Simulation summary

With RPBE, we obtain for Ag in Fm-3m (in shear on (110) along [001], other stresses relaxed) a true shear stress at a shear strain of 1.4% of 0.47 GPa, a true shear stress at a shear strain of 3.5% of 1.18 GPa, a true shear stress at a shear strain of 7% of 2.38 GPa, a true shear stress at a shear strain of 10.5% of 3.47 GPa and a true shear stress at a shear strain of 14% of 4.36 GPa. Calculations on elemental iron in Im-3m (sheared along [001] on (110), cell otherwise free to relax) with RPBE (remark: functionals differ widely for this metal; past the first instability in PBEsol) yield a true shear stress at a shear strain of 24.5% of 15.4 GPa, a true shear stress at a shear strain of 28% of 15.6 GPa and a true shear stress at a shear strain of 31.5% of 15.2 GPa. Calculations on elemental tin in I41/amd (white-tin-type structure, (010)[100] shear, other stresses relaxed) with RPBE yield a true shear stress at a shear strain of 1.4% of 0.29 GPa, a true shear stress at a shear strain of 3.5% of 0.70 GPa, a true shear stress at a shear strain of 4.4% of 0.86 GPa and a true shear stress at a shear strain of 4.8% of 0.93 GPa. Calculations on Ni in Fm-3m (in shear on (001) along [110], other stresses relaxed) with RPBE (remark: past the first instability in PBEsol) yield a true shear stress at a shear strain of 17.5% of 14.8 GPa, a true shear stress at a shear strain of 21% of 15.6 GPa, a true shear stress at a shear strain of 22.9% of 15.7 GPa, a true shear stress at a shear strain of 24.5% of 15.6 GPa, a true shear stress at a shear strain of 26.2% of 15.3 GPa and a true shear stress at a shear strain of 28% of 14.9 GPa. Calculations on Ti2AlN in P63/mmc (MAX-phase structure, in shear on (10-10) along [-12-10], other stresses relaxed) with r²SCAN yield a true shear stress at a shear strain of 1.4% of 1.85 GPa, a true shear stress at a shear strain of 3.5% of 4.60 GPa, a true shear stress at a shear strain of 7% of 8.98 GPa, a true shear stress at a shear strain of 10.5% of 12.8 GPa, a true shear stress at a shear strain of 14% of 16.1 GPa and a true shear stress at a shear strain of 17.5% of 19.1 GPa. With GGA-PBEsol, we obtain for trigermanium tetranitride in P63/m (β-Si3N4 type, pure shear stress on the (01-10) plane in the [0001] direction) a true shear stress at a shear strain of 1.4% of 0.93 GPa, a true shear stress at a shear strain of 3.5% of 2.29 GPa, a true shear stress at a shear strain of 7% of 4.49 GPa, a true shear stress at a shear strain of 10.5% of 6.54 GPa, a true shear stress at a shear strain of 14% of 8.42 GPa and a true shear stress at a shear strain of 17.5% of 10.1 GPa. With RPBE, we obtain for a periodically ordered alloy containing 1 P_As per 8 As lattice sites in gallium monoarsenide in F-43m (neutral Ga8As7P supercell, space group F-43m, (111)[11-2] shear, all other stress components relaxed) a true shear stress at a shear strain of 21% of 4.77 GPa, a true shear stress at a shear strain of 24.5% of 5.10 GPa, a true shear stress at a shear strain of 28% of 5.33 GPa, a true shear stress at a shear strain of 31.5% of 5.43 GPa, a true shear stress at a shear strain of 35% of 5.37 GPa and a true shear stress at a shear strain of 38.5% of 5.27 GPa. With r²SCAN, we obtain for NbN in Fm-3m (under a constant hydrostatic pressure of 4 GPa, in shear on (110) along [1-10], other stresses relaxed, stress and strain counted from the hydrostatic state) (remark: in r2SCAN the structure is unstable, or nearly so, even before it's strained) a true shear stress at a shear strain of 1.4% of 4.08 GPa, a true shear stress at a shear strain of 3.5% of 9.60 GPa, a true shear stress at a shear strain of 7% of 17.8 GPa, a true shear stress at a shear strain of 10.5% of 24.0 GPa, a true shear stress at a shear strain of 14% of 27.2 GPa and a true shear stress at a shear strain of 17.5% of 27.9 GPa. With r²SCAN, we obtain for gallium monophosphide in F-43m (sheared along [11-2] on (111), cell otherwise free to relax) a true shear stress at a shear strain of 42% of 8.34 GPa, a true shear stress at a shear strain of 45.5% of 8.26 GPa, a true shear stress at a shear strain of 49% of 8.20 GPa and a true shear stress at a shear strain of 52.5% of 7.90 GPa. Calculations on zirconium(IV) oxide in P21/c (baddeleyite-type, a < b < c setting, β = 99°, relaxed (pure) shear on the (110)[001] slip system) with r²SCAN yield a true shear stress at a shear strain of 13.1% of 9.63 GPa. Calculations on a periodically ordered alloy containing 1 C_P per 8 P lattice sites in indium monophosphide in F-43m (neutral In8P7C supercell, space group F-43m, (111)[11-2] shear, all other stress components relaxed) with RPBE yield a true shear stress at a shear strain of 21% of 3.29 GPa, a true shear stress at a shear strain of 24.5% of 3.59 GPa, a true shear stress at a shear strain of 28% of 3.82 GPa, a true shear stress at a shear strain of 31.5% of 3.99 GPa, a true shear stress at a shear strain of 35% of 4.06 GPa and a true shear stress at a shear strain of 36.8% of 4.06 GPa. With RPBE, we obtain for zinc monoxide in P63mc (wurtzite, (0001)[1-100] shear at a fixed hydrostatic pressure of 8 GPa, other stress components relaxed, stress and strain relative to the hydrostatic state) a true shear stress at a shear strain of 21% of 5.54 GPa, a true shear stress at a shear strain of 24.5% of 6.04 GPa, a true shear stress at a shear strain of 28% of 6.41 GPa, a true shear stress at a shear strain of 31.5% of 6.60 GPa, a true shear stress at a shear strain of 35% of 6.51 GPa and a true shear stress at a shear strain of 38.5% of 5.90 GPa. Calculations on SnO2 in P42/mnm (rutile-type structure, in shear on (010) along [001], other stresses relaxed) with RPBE yield a true shear stress at a shear strain of 21% of 13.7 GPa, a true shear stress at a shear strain of 24.5% of 15.0 GPa, a true shear stress at a shear strain of 28% of 16.1 GPa, a true shear stress at a shear strain of 31.5% of 16.9 GPa, a true shear stress at a shear strain of 35% of 17.5 GPa and a true shear stress at a shear strain of 38.5% of 17.7 GPa. Calculations on beryllium telluride in F-43m (sheared along [1-10] on (111), cell otherwise free to relax) with RPBE yield a true shear stress at a shear strain of 21% of 5.78 GPa, a true shear stress at a shear strain of 24.5% of 6.32 GPa, a true shear stress at a shear strain of 28% of 6.74 GPa, a true shear stress at a shear strain of 31.5% of 7.05 GPa, a true shear stress at a shear strain of 35% of 7.24 GPa and a true shear stress at a shear strain of 36.8% of 7.27 GPa. With GGA-PBEsol, we obtain for an ordered alloy with Si on 1 of 16 Ge sites in Ge in Fd-3m (neutral Ge15Si cell of symmetry F-43m, in shear on (111) along [11-2], other stresses relaxed) a true shear stress at a shear strain of 21% of 4.79 GPa, a true shear stress at a shear strain of 24.5% of 4.84 GPa, a true shear stress at a shear strain of 28% of 4.80 GPa and a true shear stress at a shear strain of 31.5% of 4.58 GPa. Calculations on elemental ruthenium in Fm-3m (sheared along [100] on (001), cell otherwise free to relax) with r²SCAN (remark: past the first instability in r2SCAN) yield a true shear stress at a shear strain of 7% of 17.7 GPa, a true shear stress at a shear strain of 10.5% of 25.3 GPa, a true shear stress at a shear strain of 14% of 31.4 GPa, a true shear stress at a shear strain of 17.5% of 35.9 GPa, a true shear stress at a shear strain of 21% of 38.2 GPa and a true shear stress at a shear strain of 21.9% of 38.3 GPa. Calculations on indium monoarsenide in F-43m (sheared along [11-2] on (111), cell otherwise free to relax) with r²SCAN yield a true shear stress at a shear strain of 21% of 3.12 GPa, a true shear stress at a shear strain of 24.5% of 3.37 GPa, a true shear stress at a shear strain of 28% of 3.56 GPa, a true shear stress at a shear strain of 31.5% of 3.72 GPa, a true shear stress at a shear strain of 35% of 3.81 GPa and a true shear stress at a shear strain of 38.5% of 3.81 GPa. With r²SCAN, we obtain for iridium monosilicide in Pnma (MnP-type phase, lattice parameters b < a < c, shear deformation in the (001)[010] system with relaxation of the other stresses) a true shear stress at a shear strain of 1.4% of 1.85 GPa, a true shear stress at a shear strain of 3.5% of 4.62 GPa, a true shear stress at a shear strain of 7% of 9.09 GPa, a true shear stress at a shear strain of 10.5% of 13.2 GPa, a true shear stress at a shear strain of 12.2% of 14.7 GPa and a true shear stress at a shear strain of 13% of 14.8 GPa. With r²SCAN, we obtain for boron monoarsenide in F-43m (sheared along [100] on (001), cell otherwise free to relax) a true shear stress at a shear strain of 38.5% of 37.9 GPa, a true shear stress at a shear strain of 40.2% of 37.4 GPa and a true shear stress at a shear strain of 42% of 35.9 GPa. With RPBE, we obtain for Mo2C in Pbcn (ζ-Fe2N-type structure, axes a < c < b, in shear on (010) along [001], other stresses relaxed) (remark: past the first instability in r2SCAN) a true shear stress at a shear strain of 21% of 19.1 GPa and a true shear stress at a shear strain of 22.8% of 19.0 GPa. Calculations on a periodically ordered alloy containing 1 Te_Si per 16 Si lattice sites in elemental silicon in Fd-3m (neutral Si15Te supercell, space group R3m, (111)[11-2] shear, all other stress components relaxed) with RPBE (remark: the structure may change to another form before the highest stress; the cell distorts with no load, and only one orientation of that was followed; a metastable form, as the cell has a lower one with no load) yield a true shear stress at a shear strain of 11.4% of 2.49 GPa, a true shear stress at a shear strain of 14.9% of 3.10 GPa, a true shear stress at a shear strain of 18.4% of 3.64 GPa, a true shear stress at a shear strain of 21.9% of 4.18 GPa, a true shear stress at a shear strain of 25.4% of 4.81 GPa and a true shear stress at a shear strain of 28.9% of 5.41 GPa. Calculations on gallium(III) antimonide in F-43m (sheared along [11-2] on the (111) plane with hydrostatic pressure held at 4 GPa, remaining stresses relaxed, stress and strain referenced to the hydrostatically compressed crystal) with RPBE yield a true shear stress at a shear strain of 1.4% of 0.35 GPa, a true shear stress at a shear strain of 3.5% of 0.82 GPa, a true shear stress at a shear strain of 7% of 1.54 GPa, a true shear stress at a shear strain of 10.5% of 2.13 GPa, a true shear stress at a shear strain of 14% of 2.59 GPa and a true shear stress at a shear strain of 17.5% of 2.90 GPa. Calculations on iron monoaluminide in Pm-3m (sheared along [-1-11] on (112), cell otherwise free to relax) with GGA-PBEsol yield a true shear stress at a shear strain of 1.4% of 1.21 GPa, a true shear stress at a shear strain of 3.5% of 2.96 GPa and a true shear stress at a shear strain of 7% of 5.64 GPa. Calculations on WS2 in P63/mmc (2H polytype, in shear on (10-10) along [-12-10], other stresses relaxed) with r2SCAN+rVV10 (remark: past the first instability in r2SCAN+rVV10) yield a true shear stress at a shear strain of 14% of 11.5 GPa, a true shear stress at a shear strain of 17.5% of 12.9 GPa, a true shear stress at a shear strain of 21% of 13.4 GPa, a true shear stress at a shear strain of 24.5% of 13.3 GPa and a true shear stress at a shear strain of 28% of 12.5 GPa. With r²SCAN, we obtain for WC in P-6m2 (WC-type structure, in shear on (0001) along [2-1-10], other stresses relaxed) (remark: past the first instability in r2SCAN) a true shear stress at a shear strain of 17.5% of 42.9 GPa, a true shear stress at a shear strain of 21% of 45.4 GPa, a true shear stress at a shear strain of 24.5% of 46.2 GPa, a true shear stress at a shear strain of 26.2% of 45.2 GPa and a true shear stress at a shear strain of 28% of 43.0 GPa. With RPBE, we obtain for wolfram in Pm-3n (A15 structure, (011)[100] shear, all other stress components relaxed) a true shear stress at a shear strain of 21% of 18.1 GPa, a true shear stress at a shear strain of 24.5% of 19.1 GPa, a true shear stress at a shear strain of 28% of 18.8 GPa and a true shear stress at a shear strain of 31.5% of 18.4 GPa. Calculations on common salt in Fm-3m (sheared along [110] on (001), cell otherwise free to relax) with r²SCAN yield a true shear stress at a shear strain of 21% of 2.43 GPa, a true shear stress at a shear strain of 24.5% of 2.63 GPa, a true shear stress at a shear strain of 28% of 2.73 GPa, a true shear stress at a shear strain of 31.5% of 2.76 GPa and a true shear stress at a shear strain of 35% of 2.68 GPa. With GGA-PBEsol, we obtain for disilicon dinitride oxide in Cmc21 (sinoite-type, c < b < a setting, (100)[001] shear, all other stress components relaxed) a true shear stress at a shear strain of 21% of 12.1 GPa, a true shear stress at a shear strain of 24.5% of 14.0 GPa, a true shear stress at a shear strain of 28% of 15.5 GPa, a true shear stress at a shear strain of 30.3% of 16.0 GPa, a true shear stress at a shear strain of 31.5% of 16.0 GPa and a true shear stress at a shear strain of 32.4% of 15.6 GPa. With rev-vdW-DF2, we obtain for carbon in P63/mmc (graphitic phase, sheared on the (10-10) plane in the [-12-10] direction, remaining stresses zero) (remark: past the first instability in r2SCAN+rVV10) a true shear stress at a shear strain of 38.5% of 104.0 GPa.